Calculated properties

Formula & Symmetry & Theory & Result \\
\hline
ZnCd4SeSTe3 & Cm & PBEsol & mixing energy relative to ZnCd$_{4}$Se$_{2}$Te$_{3}$ and ZnCd$_{4}$S$_{2}$Te$_{3}$ in the Cm structure 4.402 meV atom⁻¹ \\
monoclinic GaAlSeSTe & #9 & MS-PBEl & strong optical absorption onset E$_{onset}$ at 10 μm⁻¹ 2.948 eV; reflectivity R(λ = 589 nm) 21.82 %; optical constant n at 589 nm 2.753; extinction coefficient at 589 nm 0.000; optical constant n at 193 nm 2.059; extinction coefficient at 193 nm 1.960 \\